{"compound": "RuPtNiAl3", "space_group": "P4mm", "system": "neutral Pt vacancy, 24-atom cell", "method": "hybrid DFT (HSE06)", "density of states N(E) averaged over approximately EF ± 0.4 eV [states/eV per atom]": 0.271}
{"compound": "CaAg₂In₅", "space_group": "Immm, #71", "system": "Cu dopant on an Ag site, 1-in-6 replacement", "method": "hybrid DFT (HSE06)", "energy of substitution [eV]": 0.04}
{"compound": "Cd₇HgSe₇Te", "space_group": "P3m1, #156", "system": "neutral Hg on the Se site (site 6 of 7), 48-atom supercell, referenced to the pure elements", "method": "hybrid DFT (HSE06)", "remark": "doubtful: it includes the strain energy of another functional's geometry", "E_f [eV]": 3.83}
{"compound": "Al2Si2O7", "space_group": "C2/m", "system": "(010) surface, 12.2 Å film", "method": "hybrid DFT (HSE06)", "specific surface energy [J m-2]": 1.21}
{"compound": "A15 V₃Ge", "method": "hybrid DFT (HSE06)", "density of states N(E) averaged over approximately EF ± 0.4 eV [states/eV per atom]": 0.892}
{"compound": "Sr₂Mn₂SnO₈(110) surface", "space_group": "C2/m, #12", "system": "film 15.5 angstroms in thickness", "method": "r2SCAN+rVV10", "remark": "doubtful: it includes the strain energy of another functional's geometry", "specific surface energy [J m-2]": 1.05}
{"compound": "FrScSe2", "space_group": "P63/mmc", "system": "(11-20) surface, 8.0 Å film", "method": "vdW-DF2", "theoretical bandgap [eV]": 1.71}
{"compound": "Ca₄Pt₃", "space_group": "R3̄m, #166", "method": "r2SCAN+SOC", "remark": "doubtful: it includes the strain energy of another functional's geometry", "ΔHf [eV per atom]": -0.85}